Simulation summary

crystal & space group & case & theory & remark & result \\
\hline
AlGa5N6 & P31m & - & HSE06@PBE & - & calculated E$_{g}$ 3.34 eV \\
TaNbW$_{2}$Si$_{8}$(010) surface & #35 & 4.0 Å thick film & GGA-PBE & - & DOS within ~0.2 eV of E$_{F}$ 0.873 states/eV per atom \\
CdNi2O4 & Fd-3m & - & r²SCAN & - & magnetic moment 0.29 μB per atom \\
ordered RuGe$_{0.5}$Si$_{0.5}$(001) surface & #4 & 9.5 Å thick film & GGA-PBEsol & - & mean NN distance 2.392 Å; slab thickness d between the centres of the outermost atoms 8.589 Å; closest atom–atom distance 2.312 Å \\
CdHgAsI & #160 & neutral mercury vacancy defect, 28-site supercell, all Δμ = 0 relative to the elemental phases & MACE-MPA-0 (machine-learned potential) & - & formation energy E$_{f}$ 0.77 eV \\
ordered HgS$_{0.2}$Te$_{0.8}$(100) surface & #44 & 6.8 Å thick film & GGA-PBEsol & - & surface energy 0.20 J/m² \\
BiSbS$_{3}$ & #11 & two-dimensional crystal, N = 3 layers & HSE06@PBE & - & conduction band minimum below the vacuum level 5.01 eV \\
RhCo(11$\bar{2}$0) surface & #166 & 5.2 Å thick film & GGA-PBEsol & - & DOS within ~0.2 eV of E$_{F}$ 1.390 states/eV per atom; spin polarisation near the Fermi level -28.61 %; maximum spin magnetic moment on a single atom 2.001 μ_B \\
gallium(100) surface & #64 & 6.8 Å thick film & GGA-PBEsol & - & mean NN distance 2.561 Å; slab thickness d between the centres of the outermost atoms 4.412 Å; closest atom–atom distance 2.548 Å \\
Mo$_{4}$SeS$_{3}$Te$_{4}$ & - & two-dimensional crystal & LDA & - & directionally averaged hole effective mass (harmonic mean) 5.751 m₀ \\
Sn4S7Te & P3m1 & - & rev-vdW-DF2 & - & DOS within ~0.4 eV of E$_{F}$ 0.147 states/eV per atom \\
PdSn(100) surface & #62 & 9.1 Å thick film & rev-vdW-DF2 & doubtful: it includes the strain energy of another functional's geometry & surface energy 1.28 J/m² \\